formula  space group  case  functional  remark  surface energy [J/m²]
hexagonal La₂O₂S(11-20) surface  P-3m1  thickness t = 8.0 Å  PBEsol+D3  doubtful: it includes the strain energy of another functional's geometry  1.3
rock-salt LiBr(001) surface  Fm-3m  thickness t = 8.3 Å  WC  doubtful: it includes the strain energy of another functional's geometry  0.2
cesium potassium sulfide CsKS  F-43m  (110) surface, thickness t = 5.5 Å  PET-OMAD-S (machine-learned potential)  -  0.2
Al₃NAs₂(100) surface  I-4m2  thickness t = 5.6 Å  revTPSS  doubtful: it includes the strain energy of another functional's geometry  0.9
zincospiroffite (Zn₂Te₃O₈)  -  (001) surface, thickness t = 5.8 Å  PBEsol  -  0.4
Ru-Ni-Ag-Al compound RuNiAgAl₂  I4mm  (110) surface, thickness t = 8.4 Å  PET-OMat-S (machine-learned potential)  -  1.6
ordered Ta₀.₅Nb₀.₅C(11-20) surface  R-3m  thickness t = 4.7 Å  WC  doubtful: it includes the strain energy of another functional's geometry  3.7
gallium aluminum nitride Ga₅AlN₆  P31m  (10-10) surface, thickness t = 4.8 Å  vdW-DF-C09  doubtful: it includes the strain energy of another functional's geometry  2.2